Simulation summary

## triclinic Ni2Sr2As2N [P-1]
DFT (PBEsol) results
volume: 18.3 Å³ per atom

## monoclinic BiIn2Cu2Co2Sb [Pm]
r2SCAN meta-GGA results
volume: 17.2 Å³ per atom